Calculated properties

monoclinic TiTeCl3F5 (space group Cm); r2SCAN+D3; D_calc 3.46 g/cm3; decomposition energy (negative if stable) 33 meV/atom